Sc3O4 (space group Cmcm) by PET-MAD, harmonic, on a structure that the potential relaxed and DFT didn't => MLIP-predicted lowest ω_opt(Γ) (< 0 if imaginary) -42 cm⁻¹, maximum phonon frequency at Γ from a machine-learned interatomic potential (no NAC) 521 cm⁻¹, minimum phonon frequency over cell-doubling q-points with a machine-learned interatomic potential (negative values denote imaginary frequencies) 47 cm⁻¹, most negative phonon frequency (MLIP, 0 if no imaginary modes) -42 cm⁻¹, maximum phonon frequency (machine-learning potential) 535 cm⁻¹